First-principles data

orthorhombic NiSi(111)/SnSe(100) (Pnma) interface
functional: r2SCAN+rVV10
shortest distance across: 2.37 Å
interface dipole: 0.517 eV

La<sub>0.5</sub>Y<sub>0.5</sub>Al<sub>0.5</sub>In<sub>0.5</sub>O<sub>3</sub>/Sr<sub>0.5</sub>Ba<sub>0.5</sub>TiO<sub>3</sub> (substrate: NdGaO<sub>3</sub>(001))
functional: a dielectric-dependent hybrid + SOC
remark: this method failed a lab check: barrier for electrons
electron barrier from the first layer into the second: -2.63 eV

fcc Pt(111)/monoclinic PrCuS2(001) interface
functional: r2SCAN+rVV10 with HSE06 band edges
remark: this method failed a lab check: a barrier's change between two metals on one substrate; 4f levels left out
electron barrier: 1.29 eV
hole barrier: 0.764 eV

P-3m1 AgScSe2(10-12) on P41212 TeO2(100)
functional: r2SCAN+rVV10
work of separation: 0.646 J/m²
shortest distance across: 2.03 Å
interface dipole: 1.39 eV

fcc Cu(111)/β-Ta<sub>2</sub>N(0001) interface
functional: r2SCAN+rVV10
work of separation: 4.40 J/m²
shortest distance across: 2.47 Å
contact potential: -0.0115 eV

KNbO<sub>3</sub>/LaSc<sub>0.75</sub>Ga<sub>0.25</sub>O<sub>3</sub> (substrate: SrTiO<sub>3</sub>(001))
functional: a dielectric-dependent hybrid + SOC
remark: this method failed a lab check: barrier for electrons
electron barrier from the first layer into the second: 3.50 eV

hexagonal Hf<sub>3</sub>Al<sub>3</sub>C<sub>5</sub>(0001)/cubic ZrIr<sub>3</sub>(111) interface
functional: r2SCAN+rVV10
work of separation: 4.34 J/m²
shortest distance across: 2.49 Å
contact potential: -0.836 eV

WC-type MoP(0001)/cubic SnF<sub>3</sub>(111) interface, lattice match 3
functional: r2SCAN+rVV10
shortest distance across: 2.04 Å
interface dipole: -0.639 eV

ScSi/AlSb(001) metal-semiconductor junction
functional: r2SCAN with HSE06 band edges
remark: this method failed a lab check: a barrier's change between two contacts on one III–V crystal; this method failed a lab check: a barrier's change between two nitrides or other such compounds on Si or Ge
electron barrier: 0.728 eV
hole barrier: 0.843 eV

cubic MgS(100)/tetragonal ThOS(001) interface
functional: r2SCAN+rVV10
work of separation: 0.299 J/m²
shortest distance across: 2.91 Å
interface dipole: 0.0446 eV

P42/mnm RuO2(101) on F-43m InP(110)
functional: r2SCAN+rVV10 with HSE06 band edges
remark: this method failed a lab check: a barrier's change between two metals on one substrate
electron barrier: 0.493 eV
hole barrier: 0.889 eV

cubic CdS(110) grown on β-K<sub>2</sub>SO<sub>4</sub>(100), lattice match 2
functional: r2SCAN+rVV10 with HSE06 band edges
valence offset (film less substrate): 0.989 eV
conduction offset (film less substrate): -4.48 eV